Relaxed structures from a DFT study of a Si dangling bond (backed by two O and one Si) near the interface of SiO2 on Si0.75Ge0.25(110) strained to Si

They can include metastable forms and reference structures, such as a clean host or a free molecule. Learned potentials proposed many of the starting structures, and made any amorphous part.

A reaction's end (FGe24H7O74Si128), relaxed in r2SCAN:
234
Lattice="10.8886 0 0 0 11.5491 0 -0.1192 0.8476 31.2664" pbc="T T T"
Si 1.495 4.09 0.541
Si 1.49 0.319 0.614
Si 7.93 2.152 0.632
Si 7.961 6.072 0.626
Si 1.457 7.896 0.642
Si 2.85 6.028 0.686
Si 2.722 9.877 0.697
Si 2.893 2.202 0.769
Si 6.682 4.127 0.835
Si 6.704 8.029 0.831
Si 8.068 9.931 0.802
Si 6.626 0.21 0.855
Si 0.004 0.299 2.502
Si 9.493 2.197 2.453
Si 0.014 4.116 2.453
Si 9.493 6.023 2.458
Ge 0.016 7.948 2.567
Si 9.538 9.92 2.616
Si 4.024 6.045 2.715
Si 3.986 9.902 2.688
Si 5.344 0.246 2.783
Si 4.042 2.18 2.784
Ge 5.4 4.12 2.808
Ge 5.393 7.992 2.787
Si 1.24 0.268 4.538
Si 8.161 2.192 4.462
Si 1.285 4.158 4.485
Si 8.201 6.043 4.488
Si 6.785 0.287 4.614
Ge 2.614 2.198 4.643
Si 2.668 6.045 4.607
Si 1.3 7.942 4.609
Ge 2.646 9.899 4.633
Ge 8.186 9.902 4.598
Si 6.857 4.128 4.655
Si 6.824 7.945 4.665
Si 10.855 0.245 6.505
Ge 9.47 2.17 6.474
Ge -0.017 4.151 6.49
Si 4.084 6.043 6.506
Si 9.501 6.089 6.458
Si 5.462 0.257 6.558
Ge 4.08 2.208 6.585
Si 5.474 4.145 6.554
Si -0.021 7.98 6.552
Si 5.438 7.972 6.567
Si 4.084 9.899 6.56
Si 9.516 9.889 6.575
Ge 8.132 6.065 8.416
Ge 1.35 0.27 8.467
Si 6.8 0.267 8.485
Si 2.709 2.223 8.526
Si 8.134 2.192 8.463
Si 1.341 4.109 8.475
Si 6.783 4.105 8.49
Ge 2.724 6.053 8.477
Si 1.344 7.998 8.483
Si 6.757 8.008 8.521
Si 2.744 9.877 8.501
Si 8.155 9.899 8.494
Si 9.498 2.192 10.39
Si -0.001 4.091 10.406
Si 4.09 6.091 10.431
Ge 9.555 6.068 10.389
Si 0.032 8.023 10.446
Si 9.524 9.902 10.412
Si -0.024 11.823 10.436
Ge 5.418 11.819 10.44
Si 4.024 2.206 10.457
Ge 5.429 4.13 10.458
Si 5.441 7.992 10.477
Si 4.046 9.867 10.469
Si 8.142 2.2 12.319
Si 1.343 4.114 12.342
Si 2.697 2.194 12.387
Si 6.792 4.105 12.416
Ge 2.701 6.075 12.36
Ge 8.148 6.064 12.372
Si 1.329 8.026 12.428
Si 6.751 7.997 12.438
Si 2.729 9.906 12.425
Ge 8.173 9.9 12.383
Si 1.362 11.81 12.354
Si 6.787 11.838 12.397
Ge 9.558 2.236 14.229
Si 4.078 2.179 14.294
Si 5.443 4.086 14.344
Si 0.032 4.173 14.282
Si 9.553 6.084 14.285
Ge 0.028 11.783 14.337
Si 5.439 11.831 14.324
Ge 4.103 6.076 14.359
Si 0.007 7.989 14.393
Si 5.44 8.038 14.408
Si 4.045 9.923 14.407
Si 9.508 9.861 14.363
Si 2.777 2.172 16.233
Si 1.464 4.106 16.151
Ge 8.108 6.082 16.171
Si 8.109 9.91 16.248
Si 6.843 11.865 16.211
Ge 8.264 2.227 16.251
Si 6.776 4.111 16.273
Si 2.719 6.053 16.294
Si 1.368 11.844 16.32
Si 6.702 8.032 16.411
Si 2.723 9.921 16.405
Ge 1.278 7.986 16.469
Si 9.534 5.897 18.031
Si 0.203 4.162 18.075
Si 5.547 11.867 18.137
Si 4.123 2.186 18.16
Si 9.697 2.284 18.189
Si 5.444 4.105 18.225
Si 4.035 5.993 18.227
Si 9.421 9.977 18.17
Si 4.11 10.073 18.345
Si 0.016 11.783 18.264
Si 5.271 7.963 18.396
Si 10.616 7.956 18.419
O 8.495 5.383 19.23
H 3.23 2.151 19.357
O 8.633 2.657 19.4
O 1.044 4.327 19.495
O 8.472 10.135 19.537
O 6.44 11.811 19.528
O 6.346 3.983 19.615
O 3.116 5.956 19.595
O 0.926 11.515 19.61
O 3.429 10.694 19.737
O 6.038 7.651 19.85
Si 7.93 4.02 19.919
H 8.317 6.924 20.134
H 8.504 8.479 20.177
Si 1.911 5.311 20.45
Si 2.001 10.694 20.51
Si 7.381 10.902 20.466
O 8.797 7.643 20.57
Si 0.527 8.015 20.649
O 1.723 9.108 20.607
O 1.02 6.522 21.047
O 6.607 9.73 21.276
Si 6.033 8.212 21.371
O 8.278 4.134 21.464
O 8.077 11.887 21.533
O 2.469 4.454 21.683
F 10.628 8.566 21.926
O 4.539 8.309 22.003
O 1.932 11.385 21.968
O 6.804 7.213 22.41
O 3.083 2.046 22.587
O 4.92 3.96 22.571
Si 3.334 3.639 22.746
Si 8.701 4.609 22.934
Si 7.678 0.837 23.021
O 6.59 2.018 22.978
O 9.114 6.176 22.992
Si 2.053 0.939 23.157
O 9.947 3.729 23.443
Si 8.031 7.282 23.491
O 0.672 1.672 23.591
Si 6.061 3.409 23.593
Si 4.37 8.365 23.617
O 8.319 8.88 23.662
O 9.004 1.286 23.796
O 7.343 4.371 23.802
O 6.974 11.185 23.8
O 3.093 9.259 23.991
Si 10.197 2.3 24.17
O 4.091 6.873 24.205
O 2.911 4.007 24.274
O 5.714 8.996 24.28
H 0.317 9.485 24.256
Si 7.152 9.729 24.434
O 2.606 11.747 24.488
O 5.33 3.257 25.039
O 0.722 9.92 25.011
Si 2.308 10.235 25.016
O 7.786 6.846 25.055
Si 3.885 3.785 25.561
Si 3.584 6.694 25.74
O 10.138 2.545 25.778
O 1.982 6.936 25.837
O 7.529 9.936 25.991
O 10.259 7.131 26.115
O 9.029 4.867 26.323
O 3.996 5.229 26.293
Si 8.782 6.468 26.278
O 3.265 2.674 26.536
O 2.834 10.034 26.537
H 6.593 12.26 26.523
O 4.332 7.844 26.583
Si 9.454 3.437 26.947
Si 0.778 7.044 26.906
Si 6.718 10.895 27.032
Si 4.028 9.259 27.309
O 5.271 10.257 27.265
O 8.127 2.78 27.619
O 8.116 7.032 27.635
O 1.362 1.311 27.793
O 0.864 5.773 27.887
O 0.989 8.309 27.878
Si 2.638 2.282 27.959
O 10.464 3.595 28.206
O 7.462 10.898 28.467
O 9.855 12.035 28.549
O 2.162 3.636 28.717
O 9.664 9.431 28.717
Si 0.78 4.476 28.817
O 3.72 1.483 28.864
O 7.374 4.938 28.923
O 3.803 8.843 28.864
Si 7.45 3.339 28.983
Si 7.411 6.538 28.991
Si 0.528 12.125 28.962
O 5.926 2.824 29.069
O 5.902 7.129 29.082
Si 0.342 9.182 29.051
O 1.099 10.616 29.129
Si 8.923 10.821 29.098
Si 4.795 2.062 29.922
Si 4.748 7.968 29.855
O 8.303 2.898 30.304
O 8.306 6.973 30.286
O 0.653 1.334 30.392
O 0.538 4.869 30.37
O 0.471 8.511 30.517
O 3.787 6.951 30.675
O 8.866 10.916 30.707
O 5.508 0.903 30.793
H 3.552 10.741 30.828
O 4.001 3.061 30.919
O 5.501 8.992 30.855
H 5.588 5.021 30.986

A reaction's end (FGe24H7O74Si128), relaxed in r2SCAN:
234
Lattice="10.8886 0 0 0 11.5491 0 -0.1192 0.8476 31.2664" pbc="T T T"
Si 1.497 0.32 0.623
Si 7.932 2.149 0.637
Si 1.495 4.087 0.553
Si 7.961 6.072 0.631
Si 1.462 7.896 0.64
Si 2.848 6.026 0.692
Si 2.726 9.877 0.7
Si 2.898 2.202 0.779
Si 6.684 4.125 0.836
Si 6.705 8.028 0.837
Si 8.071 9.928 0.803
Si 6.627 0.207 0.852
Si 0.004 0.296 2.505
Si 9.494 2.194 2.457
Si 0.013 4.114 2.46
Si 9.494 6.021 2.461
Ge 0.014 7.948 2.56
Si 9.536 9.919 2.619
Si 4.027 6.043 2.716
Si 3.987 9.9 2.69
Si 5.346 0.242 2.782
Si 4.047 2.178 2.79
Ge 5.403 4.119 2.809
Ge 5.393 7.991 2.791
Si 1.239 0.266 4.539
Si 8.161 2.189 4.463
Si 1.286 4.155 4.488
Si 8.202 6.041 4.49
Si 6.786 0.285 4.613
Ge 2.613 2.195 4.644
Si 2.667 6.043 4.604
Si 1.298 7.94 4.6
Ge 2.644 9.897 4.631
Ge 8.185 9.9 4.601
Si 6.859 4.126 4.655
Si 6.825 7.942 4.667
Si 10.853 0.242 6.505
Ge 9.47 2.167 6.474
Ge -0.018 4.148 6.49
Si 4.083 6.04 6.501
Si 9.499 6.085 6.46
Si -0.024 7.977 6.542
Si 5.459 0.255 6.554
Ge 4.078 2.205 6.587
Si 5.472 4.142 6.55
Si 5.436 7.969 6.566
Si 4.083 9.896 6.556
Si 9.515 9.887 6.576
Ge 8.128 6.061 8.418
Ge 1.35 0.266 8.465
Si 6.796 0.264 8.479
Si 2.706 2.22 8.527
Si 8.131 2.188 8.46
Si 1.34 4.106 8.473
Si 6.78 4.101 8.485
Ge 2.722 6.049 8.469
Si 1.342 7.994 8.467
Si 6.754 8.005 8.519
Si 2.742 9.873 8.494
Si 8.151 9.897 8.495
Si 9.497 2.188 10.383
Si -0.005 4.088 10.401
Si 4.087 6.087 10.422
Ge 9.549 6.063 10.393
Si 0.024 8.019 10.421
Si 9.52 9.9 10.411
Si -0.027 11.82 10.432
Ge 5.413 11.816 10.432
Si 4.019 2.202 10.458
Ge 5.425 4.125 10.451
Si 5.439 7.988 10.474
Si 4.044 9.863 10.461
Si 8.143 2.195 12.311
Si 1.332 4.107 12.338
Ge 2.691 6.068 12.344
Si 2.688 2.19 12.388
Si 6.792 4.096 12.403
Ge 8.145 6.056 12.382
Si 1.321 8.022 12.392
Si 6.754 7.994 12.433
Si 2.72 9.902 12.411
Ge 8.172 9.901 12.387
Si 1.355 11.806 12.352
Si 6.786 11.837 12.383
Ge 9.541 2.226 14.234
Si 4.067 2.176 14.296
Si 5.438 4.075 14.322
Si 0.026 4.159 14.282
Ge 4.113 6.069 14.325
Si 9.543 6.068 14.305
Si -0.014 7.985 14.337
Ge 0.028 11.785 14.342
Si 5.431 11.831 14.3
Si 5.44 8.037 14.396
Si 4.045 9.924 14.384
Si 9.5 9.868 14.377
Si 1.467 4.098 16.142
Ge 8.095 6.058 16.201
Si 6.797 11.849 16.206
Si 2.794 2.17 16.257
Ge 8.234 2.208 16.253
Si 6.757 4.095 16.256
Si 2.737 6.034 16.255
Ge 1.328 7.98 16.336
Si 8.09 9.914 16.268
Si 1.363 11.855 16.331
Si 6.703 8.022 16.398
Si 2.727 9.935 16.375
Si 0.205 4.182 18.063
Si 9.529 5.926 18.063
Si 4.143 2.182 18.201
Si 9.677 2.323 18.18
Si 5.457 4.118 18.221
Si 4.042 5.995 18.191
Si 10.666 7.974 18.198
Si 9.429 9.982 18.175
Si 5.517 11.823 18.152
Si -0.007 11.817 18.27
Si 5.286 7.956 18.372
Si 4.062 10.024 18.351
H 3.236 2.148 19.387
O 8.631 2.749 19.383
O 8.618 5.497 19.373
O 1.082 4.297 19.47
O 6.513 11.727 19.469
O 6.392 4.113 19.586
O 3.116 5.981 19.552
O 8.593 10.078 19.625
O 0.891 11.574 19.631
O 3.285 10.482 19.747
O 6.06 7.67 19.82
Si 7.968 4.122 19.945
Si 1.923 5.321 20.411
Si 0.423 7.951 20.417
Si 7.435 10.865 20.463
Si 1.891 10.691 20.558
O 1.366 9.19 20.833
O 0.987 6.529 20.938
H 9.385 8.916 20.959
Si 6.065 8.202 21.345
O 9.907 8.16 21.273
O 6.649 9.716 21.284
O 8.246 4.1 21.508
O 8.087 11.888 21.523
O 2.503 4.534 21.677
O 4.586 8.288 22.013
O 1.964 11.435 21.979
O 6.916 7.21 22.32
O 3.076 2.11 22.544
O 4.948 3.978 22.579
Si 3.352 3.692 22.736
H 10.562 8.18 22.754
Si 7.692 0.828 23.02
O 6.59 1.998 22.994
Si 8.707 4.575 22.964
O 9.123 6.136 23.03
Si 2.098 0.983 23.168
O 9.965 3.703 23.45
Si 8.048 7.256 23.502
F 0.251 8.055 23.504
O 0.707 1.67 23.639
Si 6.069 3.393 23.609
Si 4.397 8.376 23.626
O 8.359 8.855 23.66
O 9.025 1.269 23.789
O 7.002 11.159 23.787
O 7.361 4.336 23.851
O 3.165 9.319 24.021
Si 10.213 2.28 24.186
O 4.08 6.889 24.205
O 2.922 4.039 24.266
O 5.775 8.947 24.277
Si 7.196 9.711 24.434
H 0.446 9.39 24.488
O 2.748 11.832 24.478
O 5.321 3.241 25.045
O 0.795 10.158 24.972
Si 2.392 10.336 25.025
O 7.778 6.843 25.064
Si 3.884 3.798 25.558
Si 3.576 6.701 25.739
O 10.13 2.534 25.791
O 1.974 6.923 25.845
O 7.581 9.933 25.986
O 10.249 7.141 26.158
O 9.032 4.869 26.331
O 4.009 5.24 26.29
Si 8.778 6.468 26.292
O 3.247 2.699 26.534
H 6.606 12.242 26.504
O 4.32 7.851 26.585
O 2.905 10.103 26.55
Si 0.78 7.048 26.922
Si 9.456 3.438 26.954
Si 6.759 10.884 27.028
Si 4.054 9.268 27.319
O 5.337 10.211 27.287
O 8.13 2.782 27.629
O 8.095 7.034 27.639
O 1.368 1.325 27.797
O 0.864 5.796 27.927
O 1.018 8.334 27.862
Si 2.64 2.3 27.961
O 10.469 3.604 28.21
O 7.494 10.915 28.466
O 9.873 12.047 28.565
O 2.165 3.649 28.73
O 9.69 9.44 28.714
Si 0.78 4.482 28.833
O 3.728 1.498 28.857
O 7.387 4.939 28.941
O 3.809 8.85 28.87
Si 7.457 3.34 28.994
Si 7.406 6.539 29.001
Si 0.369 9.193 29.044
Si 0.546 12.136 28.969
O 5.931 2.833 29.081
O 5.894 7.119 29.095
O 1.121 10.629 29.138
Si 8.948 10.826 29.105
Si 4.798 2.067 29.924
Si 4.745 7.968 29.862
O 8.311 2.893 30.313
O 8.304 6.984 30.292
O 0.67 1.345 30.399
O 0.529 4.859 30.389
O 0.495 8.508 30.505
O 3.78 6.952 30.678
O 8.88 10.906 30.715
O 5.508 0.903 30.792
H 3.557 10.745 30.832
O 4.002 3.06 30.926
O 5.501 8.988 30.863
H 5.588 5.02 30.989

A reaction's end (FGe24H7O74Si128), relaxed in r2SCAN:
234
Lattice="10.8886 0 0 0 11.5491 0 -0.1192 0.8476 31.2664" pbc="T T T"
Si 1.498 4.091 0.543
Si 1.495 0.318 0.614
Si 7.933 2.15 0.635
Si 7.962 6.07 0.635
Si 1.459 7.896 0.64
Si 2.85 6.027 0.691
Si 2.725 9.876 0.697
Si 2.896 2.202 0.769
Si 6.684 4.125 0.839
Si 6.708 8.03 0.832
Si 8.073 9.932 0.804
Si 6.627 0.208 0.853
Si 0.006 0.294 2.5
Si 9.496 2.192 2.454
Si 0.015 4.112 2.453
Si 9.497 6.019 2.46
Ge 0.018 7.945 2.566
Si 9.54 9.916 2.618
Si 4.027 6.045 2.717
Si 3.988 9.899 2.687
Si 5.345 0.243 2.782
Si 4.044 2.177 2.783
Ge 5.4 4.118 2.808
Ge 5.396 7.991 2.787
Si 1.242 0.263 4.536
Si 8.162 2.186 4.461
Si 1.288 4.153 4.483
Si 8.203 6.038 4.487
Si 6.787 0.282 4.613
Ge 2.615 2.192 4.641
Si 2.67 6.04 4.607
Si 1.302 7.938 4.608
Ge 2.648 9.895 4.631
Ge 8.188 9.897 4.599
Si 6.859 4.123 4.653
Si 6.827 7.94 4.664
Si 10.856 0.238 6.502
Ge 9.472 2.163 6.472
Ge -0.015 4.144 6.487
Si 4.086 6.036 6.505
Si 9.503 6.082 6.456
Si -0.02 7.973 6.55
Si 5.464 0.25 6.556
Ge 4.083 2.201 6.582
Si 5.476 4.138 6.552
Si 5.439 7.965 6.565
Si 4.087 9.892 6.557
Si 9.518 9.883 6.574
Ge 8.133 6.056 8.412
Ge 1.352 0.261 8.462
Si 6.801 0.258 8.483
Si 2.711 2.213 8.521
Si 8.135 2.183 8.46
Si 1.343 4.1 8.47
Si 6.785 4.096 8.487
Ge 2.725 6.043 8.473
Si 1.346 7.989 8.479
Si 6.759 7.999 8.517
Si 2.746 9.868 8.497
Si 8.156 9.89 8.492
Si 9.5 2.181 10.386
Si 0.001 4.08 10.4
Si 4.092 6.08 10.426
Ge 9.559 6.057 10.381
Si 0.034 8.013 10.441
Si 9.526 9.891 10.407
Si -0.022 11.812 10.43
Ge 5.42 11.807 10.439
Si 4.027 2.195 10.451
Ge 5.43 4.119 10.453
Si 5.442 7.982 10.472
Si 4.049 9.857 10.463
Si 8.142 2.186 12.314
Si 1.345 4.101 12.334
Si 1.365 11.797 12.346
Si 2.699 2.181 12.379
Si 6.796 4.093 12.409
Ge 2.703 6.061 12.354
Ge 8.149 6.052 12.36
Si 1.332 8.014 12.423
Si 6.753 7.984 12.432
Si 2.731 9.894 12.418
Ge 8.175 9.886 12.377
Si 6.79 11.823 12.396
Ge 9.559 2.22 14.222
Si 4.087 2.164 14.28
Si 5.447 4.072 14.336
Si 0.03 4.158 14.27
Si 9.555 6.072 14.271
Ge 0.028 11.768 14.327
Si 5.444 11.814 14.325
Ge 4.105 6.061 14.351
Si 0.01 7.976 14.385
Si 5.443 8.022 14.404
Si 9.508 9.846 14.358
Si 4.049 9.907 14.399
Si 1.465 4.085 16.131
Si 2.782 2.157 16.211
Ge 8.267 2.207 16.246
Ge 8.108 6.071 16.152
Si 8.114 9.894 16.246
Si 6.843 11.847 16.219
Si 6.786 4.094 16.262
Si 2.716 6.032 16.284
Si 1.378 11.83 16.301
Si 6.702 8.021 16.41
Si 2.721 9.904 16.39
Ge 1.275 7.968 16.465
Si 9.54 5.862 18.004
Si 4.116 2.174 18.142
Si 0.207 4.13 18.055
Si 5.541 11.86 18.147
Si 9.706 2.249 18.18
Si 5.457 4.077 18.212
Si 4.05 5.966 18.204
Si 9.413 9.966 18.178
Si 0.028 11.754 18.236
Si 4.1 10.066 18.331
Si 10.585 7.937 18.4
Si 5.248 7.957 18.386
O 8.484 5.311 19.168
H 3.22 2.15 19.337
O 8.652 2.602 19.409
O 1.049 4.305 19.476
O 8.493 10.262 19.503
O 6.351 3.928 19.609
O 3.146 5.908 19.583
O 0.921 11.508 19.6
O 6.395 11.825 19.557
O 3.41 10.666 19.729
Si 7.938 3.969 19.898
O 5.948 7.642 19.866
H 8.037 6.951 19.963
Si 1.929 5.279 20.424
O 8.562 7.627 20.409
Si 1.993 10.711 20.517
Si 7.389 10.921 20.457
Si 0.567 7.997 20.585
O 1.695 9.133 20.694
O 1.056 6.512 21.009
H 8.974 7.136 21.131
O 6.613 9.754 21.269
O 8.306 4.14 21.441
Si 6.031 8.248 21.365
O 8.067 11.913 21.537
O 2.451 4.429 21.676
F 10.48 8.425 21.779
O 4.539 8.371 22.015
O 1.933 11.425 21.964
O 6.767 7.245 22.439
O 3.111 2.054 22.623
O 4.913 3.991 22.567
Si 3.332 3.652 22.751
Si 8.691 4.633 22.912
O 9.06 6.227 22.941
Si 7.674 0.868 23.017
O 6.575 2.042 22.977
Si 2.049 0.963 23.165
O 9.947 3.795 23.461
Si 7.969 7.295 23.539
O 0.671 1.723 23.571
Si 6.052 3.434 23.586
Si 4.362 8.407 23.623
O 8.298 8.882 23.712
O 9 1.349 23.778
O 7.334 4.403 23.775
O 6.993 11.22 23.822
O 3.073 9.282 24.009
Si 10.198 2.347 24.162
O 4.094 6.908 24.206
O 2.909 4.038 24.275
O 5.697 9.043 24.307
H 0.286 9.483 24.323
Si 7.139 9.766 24.461
O 2.565 11.764 24.505
O 5.331 3.291 25.037
Si 2.291 10.252 25.041
O 7.768 6.816 25.082
O 0.706 9.926 25.063
Si 3.884 3.812 25.562
Si 3.582 6.719 25.739
O 10.149 2.563 25.774
O 1.979 6.954 25.833
O 7.515 9.966 26.018
O 10.254 7.133 26.109
O 9.031 4.867 26.342
O 3.994 5.254 26.294
Si 8.784 6.464 26.3
O 3.27 2.693 26.532
H 6.562 0.734 26.553
O 4.327 7.867 26.588
O 2.835 10.058 26.557
Si 0.775 7.049 26.903
Si 9.463 3.436 26.957
Si 6.704 10.92 27.064
Si 4.021 9.273 27.33
O 5.266 10.269 27.311
O 8.134 2.775 27.623
O 8.126 7.041 27.652
O 1.371 1.318 27.788
O 0.861 5.771 27.875
O 0.98 8.31 27.878
Si 2.645 2.292 27.954
O 10.472 3.591 28.215
O 7.462 10.929 28.491
O 9.863 12.046 28.55
O 2.17 3.645 28.715
O 9.661 9.445 28.718
Si 0.787 4.481 28.817
O 3.728 1.49 28.856
O 7.379 4.938 28.918
O 3.791 8.834 28.877
Si 7.455 3.339 28.986
Si 7.411 6.538 29.002
Si 0.538 12.132 28.958
O 5.931 2.826 29.07
O 5.901 7.127 29.084
Si 0.339 9.189 29.051
O 1.102 10.62 29.123
Si 8.929 10.837 29.106
Si 4.798 2.064 29.921
Si 4.747 7.963 29.861
O 8.308 2.901 30.307
O 8.307 6.969 30.295
O 0.666 1.339 30.388
O 0.546 4.879 30.368
O 0.47 8.517 30.516
O 3.792 6.942 30.682
O 8.882 10.927 30.716
O 5.509 0.903 30.791
H 3.554 10.742 30.826
O 4.002 3.061 30.916
O 5.504 8.989 30.855
H 5.596 5.019 30.985

A reaction's end (FGe24H7O74Si128), relaxed in r2SCAN:
234
Lattice="10.8886 0 0 0 11.5491 0 -0.1192 0.8476 31.2664" pbc="T T T"
Si 1.496 0.317 0.62
Si 7.931 2.147 0.639
Si 1.492 4.085 0.554
Si 7.958 6.07 0.636
Si 1.459 7.894 0.635
Si 2.845 6.022 0.693
Si 2.725 9.874 0.696
Si 2.895 2.2 0.777
Si 6.683 4.122 0.838
Si 6.703 8.027 0.834
Si 8.069 9.928 0.801
Si 6.624 0.205 0.853
Si 0.004 0.294 2.502
Si 9.494 2.192 2.456
Si 0.012 4.112 2.46
Si 9.494 6.02 2.462
Ge 0.015 7.947 2.558
Si 9.536 9.917 2.616
Si 4.025 6.043 2.716
Si 3.986 9.899 2.687
Si 5.344 0.241 2.782
Si 4.046 2.177 2.788
Ge 5.4 4.118 2.808
Ge 5.393 7.991 2.789
Si 1.24 0.265 4.535
Si 8.161 2.188 4.461
Si 1.286 4.155 4.486
Si 8.202 6.041 4.489
Si 6.786 0.284 4.612
Ge 2.613 2.194 4.642
Si 2.667 6.043 4.603
Si 1.299 7.94 4.598
Ge 2.645 9.896 4.629
Ge 8.186 9.899 4.597
Si 6.859 4.125 4.651
Si 6.826 7.942 4.663
Si 10.855 0.242 6.501
Ge 9.472 2.167 6.47
Ge -0.017 4.148 6.488
Si 5.475 4.142 6.546
Si 4.086 6.04 6.498
Si 9.501 6.086 6.459
Si -0.022 7.977 6.538
Si 5.461 0.255 6.553
Ge 4.081 2.206 6.582
Si 5.438 7.969 6.563
Si 4.086 9.896 6.552
Si 9.517 9.887 6.571
Ge 8.132 6.062 8.417
Ge 1.354 0.267 8.459
Si 6.799 0.265 8.478
Si 2.709 2.221 8.522
Si 8.134 2.189 8.457
Si 1.343 4.107 8.468
Si 6.784 4.101 8.479
Ge 2.725 6.05 8.464
Si 1.346 7.995 8.461
Si 6.758 8.005 8.515
Si 2.746 9.873 8.491
Si 8.153 9.898 8.487
Si 9.503 2.189 10.379
Si -0.001 4.089 10.396
Ge 5.43 4.126 10.442
Si 4.091 6.087 10.415
Ge 9.554 6.065 10.392
Si 0.029 8.021 10.414
Si 9.526 9.902 10.399
Si -0.021 11.821 10.425
Ge 5.417 11.817 10.433
Si 4.025 2.204 10.453
Si 5.444 7.989 10.47
Si 4.05 9.864 10.456
Si 8.15 2.195 12.306
Si 1.337 4.108 12.332
Ge 2.697 6.069 12.337
Si 1.365 11.807 12.342
Si 2.695 2.192 12.382
Si 6.8 4.098 12.392
Ge 8.151 6.059 12.383
Si 1.328 8.024 12.383
Si 6.761 7.998 12.427
Si 2.728 9.903 12.406
Ge 8.178 9.904 12.37
Si 6.792 11.839 12.386
Ge 9.549 2.22 14.229
Si 4.076 2.177 14.289
Si 5.445 4.078 14.306
Si 0.027 4.16 14.274
Ge 4.123 6.075 14.315
Si 9.549 6.072 14.308
Si -0.007 7.988 14.324
Ge 0.041 11.786 14.33
Si 5.441 11.834 14.31
Si 5.451 8.041 14.393
Si 4.055 9.928 14.379
Si 9.509 9.873 14.352
Si 1.479 4.106 16.122
Si 2.802 2.178 16.249
Ge 8.239 2.196 16.248
Si 6.78 4.087 16.224
Si 2.748 6.042 16.243
Ge 8.101 6.06 16.209
Si 8.109 9.92 16.24
Si 6.789 11.839 16.235
Ge 1.338 7.988 16.319
Si 1.372 11.861 16.322
Si 6.718 8.032 16.394
Si 2.736 9.94 16.368
Si 0.223 4.191 18.041
Si 9.554 5.94 18.061
Si 4.148 2.201 18.194
Si 9.691 2.337 18.163
Si 5.495 4.117 18.181
Si 4.087 5.987 18.156
Si 10.676 7.996 18.175
Si 9.426 9.999 18.157
Si 5.493 11.824 18.194
Si -0.003 11.832 18.257
Si 5.299 7.963 18.368
Si 4.04 10.011 18.365
H 3.241 2.198 19.381
O 8.669 2.774 19.383
O 1.106 4.308 19.444
O 8.698 5.529 19.429
O 6.439 4.156 19.541
O 3.216 5.904 19.548
O 8.508 10.126 19.52
O 6.444 11.767 19.54
O 0.902 11.635 19.62
O 6.057 7.673 19.825
O 3.208 10.38 19.755
Si 8.001 4.143 19.942
Si 1.981 5.304 20.381
Si 0.415 7.943 20.391
Si 7.428 10.869 20.457
Si 1.833 10.702 20.565
O 1.1 6.559 20.879
O 1.176 9.265 20.894
H 9.422 7.157 21.248
O 9.879 8.01 21.233
Si 6.055 8.221 21.346
O 6.638 9.729 21.291
O 8.237 4.106 21.514
O 8.104 11.882 21.518
O 2.497 4.51 21.671
O 4.574 8.299 22.012
O 1.964 11.454 21.979
O 6.899 7.223 22.33
O 3.097 2.104 22.569
O 4.949 3.983 22.577
Si 3.354 3.69 22.738
H 10.575 8.116 22.726
Si 7.702 0.83 23.005
O 6.595 2 22.979
Si 8.687 4.573 22.975
O 9.079 6.152 23.011
Si 2.097 0.989 23.176
O 9.96 3.729 23.467
Si 8.001 7.263 23.539
F 0.238 8.037 23.5
O 0.711 1.696 23.635
Si 6.063 3.383 23.606
Si 4.382 8.386 23.625
O 8.339 8.849 23.706
O 9.028 1.289 23.777
O 7.01 11.173 23.791
O 7.349 4.333 23.863
O 3.141 9.317 24.018
Si 10.215 2.293 24.187
O 4.079 6.895 24.205
O 2.921 4.051 24.264
O 5.755 8.967 24.28
Si 7.177 9.73 24.448
H 0.421 9.392 24.474
O 2.724 11.826 24.49
O 5.311 3.225 25.039
O 0.772 10.146 24.978
Si 2.368 10.327 25.029
O 7.756 6.811 25.086
Si 3.881 3.799 25.556
Si 3.578 6.702 25.74
O 10.131 2.531 25.794
O 1.975 6.919 25.85
O 7.548 9.95 26.003
O 10.244 7.129 26.148
O 9.03 4.859 26.343
O 4.018 5.241 26.286
Si 8.775 6.456 26.306
O 3.239 2.704 26.532
H 6.569 12.256 26.526
O 4.322 7.853 26.585
O 2.887 10.089 26.552
Si 0.774 7.041 26.919
Si 9.455 3.427 26.962
Si 6.731 10.9 27.048
Si 4.039 9.264 27.326
O 5.312 10.222 27.316
O 8.127 2.771 27.632
O 8.103 7.034 27.651
O 1.367 1.322 27.794
O 0.853 5.787 27.921
O 1 8.326 27.861
Si 2.637 2.299 27.96
O 10.467 3.592 28.218
O 7.482 10.93 28.477
O 9.869 12.048 28.561
O 2.162 3.647 28.731
O 9.677 9.443 28.714
Si 0.776 4.478 28.835
O 3.727 1.497 28.854
O 7.388 4.934 28.938
O 3.793 8.832 28.874
Si 7.455 3.335 28.996
Si 7.405 6.534 29.008
Si 0.356 9.191 29.043
Si 0.543 12.133 28.965
O 5.928 2.832 29.081
O 5.893 7.113 29.095
O 1.113 10.623 29.132
Si 8.941 10.832 29.106
Si 4.794 2.066 29.924
Si 4.74 7.958 29.863
O 8.309 2.889 30.314
O 8.303 6.978 30.297
O 0.669 1.341 30.395
O 0.527 4.859 30.39
O 0.485 8.508 30.504
O 3.782 6.939 30.683
O 8.881 10.913 30.716
O 5.505 0.902 30.792
H 3.555 10.743 30.828
O 3.998 3.06 30.924
O 5.497 8.984 30.859
H 5.591 5.017 30.986
